Simulation summary

Q: What does GGA-PBEsol give for the (110) surface of Rh2NiAl (Fm-3m) (10.4 Å film)?
A: The electron work function is 4.98 eV.

Task: estimate the MACE-MPA-0 (machine-learned potential) result for Ti2Ta2NbRu5 (P4/mmm) (remark: without LO-TO splitting).
Answer: ω_max(Γ) 315 cm⁻¹

Q: What does MGGAC give for Pt3Si (C2/m)?
A: The mean density of states in a window of roughly ±0.4 eV centred on EF is 0.287 states/eV per atom.

Task: estimate the GGA-PBEsol result for an Au-on-Pd substitution in Hf2FePdCu2Al2 (Pmm2) (1 out of 4).
Answer: ΔE_sub 0.51 eV

Task: estimate the r2SCAN meta-GGA result for Ta5Nb3C4 (Cm).
Answer: mean density of states in a window of roughly ±0.4 eV centred on EF 0.289 states/eV per atom

Q: What does HISS give for a neutral vacant B site (site 2 of 6) in Na3B20 (Cmmm) (simulation box of 46 atoms)?
A: The mean density of states in a window of roughly ±0.4 eV centred on EF is 0.057 states/eV per atom.

Q: What does r2SCAN meta-GGA give for Ni5AuInCo (Immm)?
A: The net magnetization is 0.58 μB/atom.

Q: What does EAM (force field) give for Ti2W10AlCu3 (Fmm2)?
A: The bulk modulus is 240 GPa.

Q: What does MACE-MPA-0 (machine-learned potential) give for Y2AlCo2Ir (C2/m)?
A: The E_f is -0.53 eV/atom.

Task: estimate the HSEsol+SOC result for a Ba2LaAu(110) slab (P4mm) (5.5 Å slab) (remark: doubtful: it includes the strain energy of another functional's geometry).
Answer: surface energy per unit area 0.46 J m⁻²

Q: What does PBEsol+DMFT give for a FePdNi(100) slab (I4mm) (5.2 Å slab)?
A: The largest long-lived d-shell local moment in the paramagnetic state is 2.801 μB and the largest unscreened (instantaneous) d-shell local moment is 2.920 μB.

Task: estimate the HSE06 hybrid DFT result for a neutral H interstitial in LaRuIrP2 (P4/nmm) (30-atom cell).
Answer: mean density of states in a window of roughly ±0.4 eV centred on EF 0.252 states/eV per atom